## ScNaS$_{2}$ (space group R$\bar{3}$m, #166), +3% [11$\bar{2}$0] uniaxial strain
GW (G0W0@HSE06) results
computed energy band gap: 3.61 eV